Simulation summary

r2SCAN run on HfSi2O6 (No. 8) finished: average electron effective mass = 1.01 m_e